Simulation summary

| formula | symmetry | case | theory | computed band gap [eV] |
|---|---|---|---|---|
| Cs2RbScF6 | Fm-3m | (110) surface, 13.2 Å film | HSE06 hybrid DFT | 7.22 |
| CdHfO$_3$ | No. 148 | - | DSH | 5.46 |
| TaMnCo$_2$(110) surface | No. 225 | 8.3 Å thick layer | HISS | 0.00 |
| RhCo$_3$Ni$_2$Al$_6$(001) surface | No. 12 | 18.3 Å thick layer | HSEsol | 0.00 |
| BaIr | No. 166 | - | DFT (PBEsol) | 0.00 |
| Ga$_4$BNP$_4$ | No. 8 | - | HSE06 hybrid DFT | 1.19 |
| ordered Rb$_{0.5}$K$_{0.5}$N$_2$(010) surface | No. 12 | 4.4 Å thick layer | DFT (PBEsol) | 0.00 |
| La$_2$ScTe$_2$S$_2$(100) surface | No. 139 | 11.9 Å thick layer | HSE06 hybrid DFT | 0.00 |
| La4Sn2O | I4/mmm | (100) surface, 7.2 Å film | r2SCAN+D3(BJ)-ATM | 0.00 |
| Ba$_2$LaRh(100) surface | No. 129 | 12.3 Å thick layer | DFT (PBEsol) | 0.00 |
| orthorhombic Ti$_3$Sn | - | - | r2SCAN+D3(BJ) | 0.00 |
| Ta$_4$WC$_5$ | - | (100)-oriented slab, approx. thickness: 14 Å, orientation: {211} (parent cubic basis), substitution: Nb for outermost Ta | HISS | 0.00 |
| AgZnAlTe$_3$ | No. 1 | - | TM | 0.87 |
| TaMo | No. 47 | - | BEEF-vdW | 0.00 |
| Pd$_6$Zn$_2$B(111) surface | No. 225 | 4.6 Å thick layer | BEEF-vdW | 0.00 |
| Zn$_2$CdO$_3$ | No. 36 | - | DFT (PBEsol) | 0.21 |
| IrIn$_2$(101) surface | No. 140 | 10.7 Å thick layer | HSE06 hybrid DFT | 0.00 |
| LaNiRuGe$_2$(100) surface | No. 119 | 10.2 Å thick layer | HSE06 hybrid DFT | 0.00 |
| LaBiO2Te | P21/m | - | r2SCAN meta-GGA | 1.72 |
| Rb$_3$HCl$_2$(11$\bar{2}$0) surface | No. 164 | 9.0 Å thick layer | HSE06 hybrid DFT | 3.59 |
| BaPdO$_3$(11$\bar{2}$0) surface | No. 186 | 8.5 Å thick layer | HSE06 hybrid DFT | 2.81 |
| ordered Sn$_{0.25}$Ge$_{0.75}$(100) surface | No. 5 | H-passivated thin film, t = 10.4 Å | HSE06 hybrid DFT | 1.17 |
| MoCu5 | R32 | - | HISS | 0.00 |
| La$_2$AgAuSi$_2$ | No. 12 | - | r2SCAN+D3(BJ)+SOC | 0.00 |